DFT results

Cl at the Σ9 (114)[1-10] symmetric tilt grain boundary in bcc W, one solute atom per 0.85 nm²; RPBE (remark: the same calculation in r2SCAN missed its lab check); E_seg at the most favorable segregation site, relative to a substitutional site in bulk W (negative if bound): -2.73 eV